Calculated properties

| Formula | Space group | Method | Calculated band gap [eV] |
|---|---|---|---|
| SrCs<sub>2</sub>F<sub>4</sub> | I4/mmm | DSH | 11.31 |